DFT results

r2SCAN meta-GGA gives Nb6NiSn2 (space group P-62m, No. 189) a mean Nb Bader volume of 17.1 Å³, a mean Ni Bader volume of 15.3 Å³ and a mean Sn Bader volume of 23.5 Å³.
r2SCAN meta-GGA gives NdCoGe (space group P4/nmm, No. 129) a mean Nd Bader volume of 22.0 Å³, a mean Co Bader volume of 14.0 Å³ and a mean Ge Bader volume of 24.4 Å³.
r2SCAN meta-GGA predicts that VFeNiRu (space group Pmmm, No. 47) has a mean V Bader volume of 9.4 Å³, a mean Fe Bader volume of 11.2 Å³, a mean Ni Bader volume of 12.2 Å³ and a mean Ru Bader volume of 16.2 Å³.
r2SCAN meta-GGA predicts that Ba3Pb2(BO3)3Cl (space group C222_1, No. 20) has a mean Ba Bader volume of 24.3 Å³, a mean Pb Bader volume of 22.8 Å³, a mean B Bader volume of 1.7 Å³, a mean O Bader volume of 16.1 Å³ and a mean Cl Bader volume of 31.9 Å³.
r2SCAN+rVV10 predicts that C4H8Br4STe (space group P-1, No. 2) has a mean C Bader volume of 9.0 Å³, a mean H Bader volume of 6.8 Å³, a mean Te Bader volume of 20.3 Å³, a mean S Bader volume of 23.6 Å³ and a mean Br Bader volume of 37.7 Å³.
r2SCAN+rVV10 predicts that simple cubic Bi (space group Pm-3m) has a mean Bi Bader volume of 34.0 Å³.
r2SCAN+U gives CoV5(PO4)6 (space group P1, No. 1) a mean Co Bader volume of 9.0 Å³, a mean V Bader volume of 8.3 Å³, a mean P Bader volume of 2.8 Å³ and a mean O Bader volume of 14.8 Å³.
r2SCAN meta-GGA gives LaP7 (space group P2_1/c, No. 14) a mean La Bader volume of 22.1 Å³ and a mean P Bader volume of 20.5 Å³.
r2SCAN meta-GGA predicts that La4Y4Sc (space group I4/mmm, No. 139) has a mean La Bader volume of 36.8 Å³, a mean Y Bader volume of 32.8 Å³ and a mean Sc Bader volume of 31.8 Å³.
r2SCAN meta-GGA predicts that PdTi6S12 (space group C2/m, No. 12) has a mean Pd Bader volume of 15.8 Å³, a mean Ti Bader volume of 8.8 Å³ and a mean S Bader volume of 24.3 Å³.
r2SCAN+rVV10 predicts that CH9Cl2N5 (space group P2_1/c, No. 14) has a mean C Bader volume of 4.4 Å³, a mean H Bader volume of 2.8 Å³, a mean N Bader volume of 13.7 Å³ and a mean Cl Bader volume of 33.0 Å³.
r2SCAN meta-GGA predicts that CaMg4Au2 (space group P42/mnm) has a mean Ca Bader volume of 15.8 Å³, a mean Mg Bader volume of 9.0 Å³ and a mean Au Bader volume of 50.8 Å³.
r2SCAN meta-GGA predicts that YZnIn (space group P-6m2, No. 187) has a mean Y Bader volume of 17.4 Å³, a mean Zn Bader volume of 21.9 Å³ and a mean In Bader volume of 28.3 Å³.
r2SCAN+rVV10 gives Tl3LaPu2S6 (space group C2/m, No. 12) a mean Tl Bader volume of 30.7 Å³, a mean La Bader volume of 21.2 Å³, a mean Pu Bader volume of 20.6 Å³ and a mean S Bader volume of 29.3 Å³.
r2SCAN meta-GGA gives Y2AsP (space group P4/mmm) a mean Y Bader volume of 15.3 Å³, a mean As Bader volume of 32.8 Å³ and a mean P Bader volume of 31.9 Å³.
r2SCAN+rVV10 predicts that CH3I (space group Pnma, No. 62) has a mean C Bader volume of 12.0 Å³, a mean H Bader volume of 6.5 Å³ and a mean I Bader volume of 43.6 Å³.
r2SCAN meta-GGA predicts that SrGe2F6 (space group C2/c, No. 15) has a mean Sr Bader volume of 17.1 Å³, a mean Ge Bader volume of 21.0 Å³ and a mean F Bader volume of 16.3 Å³.
r2SCAN meta-GGA predicts that Ta2Co3Ga (space group P6_3/mmc, No. 194) has a mean Ta Bader volume of 15.3 Å³, a mean Co Bader volume of 12.4 Å³ and a mean Ga Bader volume of 13.7 Å³.
r2SCAN meta-GGA gives Ba2PtCu (space group P2_1/m, No. 11) a mean Ba Bader volume of 30.6 Å³, a mean Pt Bader volume of 35.4 Å³ and a mean Cu Bader volume of 26.7 Å³.
r2SCAN meta-GGA predicts that YbNiGa4 (space group Cmcm, No. 63) has a mean Yb Bader volume of 15.6 Å³, a mean Ni Bader volume of 14.5 Å³ and a mean Ga Bader volume of 17.4 Å³.
r2SCAN meta-GGA predicts that Pd2PtSn (space group P4/mmm) has a mean Pd Bader volume of 15.6 Å³, a mean Pt Bader volume of 18.5 Å³ and a mean Sn Bader volume of 14.7 Å³.
r2SCAN meta-GGA gives Na5H7S4O18 (space group P-1, No. 2) a mean Na Bader volume of 8.7 Å³, a mean H Bader volume of 1.5 Å³, a mean S Bader volume of 3.5 Å³ and a mean O Bader volume of 16.6 Å³.
r2SCAN meta-GGA gives ZrGa (space group I4_1/amd, No. 141) a mean Zr Bader volume of 16.5 Å³ and a mean Ga Bader volume of 21.9 Å³.
r2SCAN meta-GGA gives Ba3Mg4 (space group I4/mmm) a mean Ba Bader volume of 42.9 Å³ and a mean Mg Bader volume of 36.6 Å³.